[r²SCAN+D3(BJ)] monoclinic NbSn2Se6 [C2/m]: density = 5.851 g/cm³, mean distance to the nearest neighbour = 2.639 Å, lattice constant a = 13.92 Å, lattice constant b = 3.700 Å, lattice constant c = 9.111 Å, β of the conventional cell = 103.4 °
[MS-B86bl] Hf2PtSe4Te2 [Cm] (remark: doubtful: it includes the strain energy of another functional's geometry): formation energy = -0.85 eV/atom